First-principles data

cubic Y3ScCu4 (Im-3m, No. 229); PET-OMAD-S (machine-learned potential); E_form -0.22 eV atom⁻¹
ZrRuP (Pnma); PBE (remark: doubtful: it includes the strain energy of another functional's geometry); E_form -1.13 eV atom⁻¹
In6Te4SeS (Cm); r2SCAN (remark: doubtful: it includes the strain energy of another functional's geometry); E_form -0.47 eV atom⁻¹
monoclinic Ga3Se2S (Cm, No. 8), freestanding sheet, thickness 1 layer; PBE (remark: doubtful: it includes the strain energy of another functional's geometry); E_form -0.60 eV atom⁻¹
monoclinic ordered SnS1.25Te0.25Se0.5 (Cm, No. 8); PET-OMat-S (machine-learned potential); E_form -0.33 eV atom⁻¹
SnGeBi4Te8 (C2/m), sheet, 1 layer; PET-MAD-S 1.6 (machine-learned potential) (remark: doubtful: it includes the strain energy of another functional's geometry); E_form -0.23 eV atom⁻¹
Zn4SnGeSi2N8 (P1); PET-OMat-S (machine-learned potential); E_form -0.47 eV atom⁻¹
monoclinic ordered Ta0.5Nb0.5N (Pc, No. 7); RPBE; E_form -0.96 eV atom⁻¹
CuPt-ordered GaP0.5As0.5 (R3m, No. 160); PET-OMAD-S (machine-learned potential); E_form -0.35 eV atom⁻¹
orthorhombic Ti4FeCo5Ga2 (Amm2, No. 38); LDA (remark: doubtful: it includes the strain energy of another functional's geometry); E_form -0.43 eV atom⁻¹
cubic WSi3C4 (P-43m, No. 215); PBE; E_form 0.25 eV atom⁻¹
orthorhombic Mg5Cd2Se7 (Immm, No. 71); PET-OMat-S (machine-learned potential); E_form -1.01 eV atom⁻¹
orthorhombic ZnSiN2; PBEsol; E_form -0.93 eV atom⁻¹
orthorhombic HfSi3O8 (Immm, No. 71); SevenNet-l3i5 (machine-learned potential); E_form -2.69 eV atom⁻¹
AgInTe2 (I-42d); SevenNet-0 (machine-learned potential); E_form -0.31 eV atom⁻¹; vs lab value: formation enthalpy = -123 kJ/mol
rhombohedral ordered Sr0.5Ca0.5BrCl (R3m, No. 160); rev-vdW-DF2; E_form -2.49 eV atom⁻¹